Crystal, Method, Shortest La-C distance to the leaving ligand in the reactant [Å], Longest La-C distance to the leaving ligand in the reactant [Å], Total Wiberg-Mayer bond order to the leaving ligand, Bader charge on the leaving ligand in the reactant [e], Electronic dissociation energy to unrelaxed fragments [kJ/mol]
the gas-phase reaction La(EtCp)3 → La(EtCp)2 + EtCp, PBE0-D3(BJ), 2.813, 2.836, 1.04, -0.62, 464